DFT results

[NbCl₅(H₂O)] + Cl⁻ = [NbCl₆]⁻ + H₂O in water; ωB97M-V/C-PCM//B3LYP-D4 with no outer waters (remark: the same calculation in ωB97M-V/SMD missed its lab check); log10 of the binding constant at 25 °C: 7.5